PBEsol gives a neutral K-on-Cs antisite (next to 3 Bi and 6 Cs) in Cs5KBi2 (P-6m2) (32-atom cell) a density of states within about 0.4 eV of the Fermi level of 0.591 states/eV per atom.

PBEsol+DMFT predicts that cubic MgRhCoSi (F4̄3m) has a largest lasting moment of a d shell in the paramagnet of 0.207 μB and a largest instantaneous moment of a d shell of 1.344 μB.

r²SCAN gives a (112̄0) slab of rhombohedral Co₂Pd₃Ni₂ (R3m) (t_film = 5.2 Å) a net magnetic moment of 0.96 μB per atom.

LDA predicts that tetragonal silver(II) sulfate (I4̄) (remark: doubtful: it includes the strain energy of another functional's geometry) has a formation energy of -1.18 eV per atom.

PBEsol predicts that a (110) slab of tetragonal Y₂PtIn (P4/mmm) (t_film = 5.0 Å) has a work function of 3.30 eV.

r²SCAN predicts that a (110) slab of TiRu₂Si (roughly 15 Å in thickness, outermost Si sites occupied by Ge) has a work function of 4.28 eV.

PBEsol gives a neutral Sc-on-In antisite in Sc4In2O (I4/mmm) (35-atom cell) a density of states within about 0.4 eV of the Fermi level of 0.716 states/eV per atom.

HSE03 gives a (001) slab of orthorhombic Ta₈Pt (Fmmm) (t_film = 6.8 Å) a work function of 4.82 eV.

r²SCAN gives a (100) slab of tetragonal YMnPdSi₂ (I4̄m2) (t_film = 4.0 Å) a density of states within about 0.2 eV of the Fermi level of 0.376 states/eV per atom and a largest spin moment on one atom of 3.999 μB.

vdW-DF-cx+U+SOC predicts that a (0001) slab of Y₃Co₂ (~12 Å thick) has a work function of 2.65 eV.

vdW-DF3-opt1 predicts that neutral Hᵢ in cubic TiPtCuAl (F4̄3m) (32-atom host supercell, chemical potentials taken from the elemental phases) (remark: doubtful: it includes the strain energy of another functional's geometry) has a formation energy of 0.48 eV.

HISS predicts that the (11-20) surface of GaAl4AsSb4 (R3m) (6.4 Å film) has a calculated band gap of 0.84 eV.

HSE06 gives neutral V_Y (6-fold site) in hexagonal Y₄ZnN₃ (P6₃/mmc) (48-atom host supercell, chemical potentials taken from the elemental phases) (remark: doubtful: it includes the strain energy of another functional's geometry) a formation energy of 4.45 eV.

PBEsol gives La4PTe3 (C2/m) a calculated band gap of 0.00 eV.

LDA predicts that tetragonal Pt₅GeP (P4/mmm) has a density of states within about 0.4 eV of the Fermi level of 0.461 states/eV per atom.

r²SCAN predicts that a (112̄0) slab of hexagonal KVSe₂ (P6₃/mmc) (t_film = 3.5 Å) has a mean distance to the nearest neighbour of 2.667 Å, a distance between the film's outermost nuclei of 2.792 Å and a shortest distance between two atoms of 2.460 Å.

r2SCAN+D3(BJ)-ATM predicts that monoclinic Ca₂AlBiO₆ (P2₁/c) has a formation energy of -2.56 eV per atom.

PBEsol predicts that Mn_Co in rhombohedral CoSnF₆ (R3̄) (substituted fraction x = 1/4) has a substitution energy of -2.04 eV.

LDA predicts that Ta_Y in trigonal YPtSn (P31m) (substituted fraction x = 1/9) has a density of states within about 0.4 eV of the Fermi level of 0.360 states/eV per atom.

HSE06 predicts that Ba substituting for Rb in Rb2NaHgF6 (I4/m) (1 in 6) has a density of states within about 0.4 eV of the Fermi level of 0.293 states/eV per atom.

optB88-vdW gives a 2D sheet of monoclinic Hf₂SnSe₆ (C2/m) (1-layer) an electron affinity of 5.72 eV.

optB88-vdW gives a (110) slab of tetragonal MgTi₄Rh₅ (P4/mmm) (t_film = 4.4 Å) a density of states within about 0.2 eV of the Fermi level of 0.714 states/eV per atom.

DD-r2SCANH predicts that LaYCu2S2Te2 (Pc) has a calculated band gap of 1.16 eV.

r²SCAN gives tetragonal LaSc₃Co₄Ge₂Si₂ (I4mm) a bulk modulus of 80 GPa.